DFT results

- elementary step CHC* + O* → C2* + OH* on Mo(321): RPBE//rev-vdW-DF2 activation energy E$_a$ (reference: reactants adsorbed separately) 1.51 eV
- the reaction Rh(CH2CHCH2)3* + H* → Rh(CH2CHCH2)2* + CH3CHCH2* on Rh(111): RPBE//rev-vdW-DF2 (remark: only an estimate, as no saddle converged) activation energy E$_a$ (reference: reactants adsorbed separately) 0.43 eV
- elementary step RuHOF$_3$* + H* → RuOF$_3$* + H$_2$* on Ru(0001): optB88-vdW//rev-vdW-DF2 (remark: the same calculation in rev-vdW-DF2 missed its lab check; further bonds break past the saddle) activation energy E$_a$ (reference: reactants adsorbed separately) 0.90 eV